At the r2SCAN on r2SCAN+rVV10 geometries level, a substrate-free alpha-Ga2O3 film (R-3c corundum) with (10-10) orientation and 10 layers of cations (indexed with a = 5.0 Å, b = 5.0 Å, c = 13.4 Å, coverage of 7 H2O per 67 Å² on each surface) (remark: not checked against measurements) shows a ΔE vs. bulk β (C2/m) and free H2O, 0 K of -72.9 meV per cation and an energy of the parent crystal relative to bulk β (C2/m) of 28.6 meV per cation.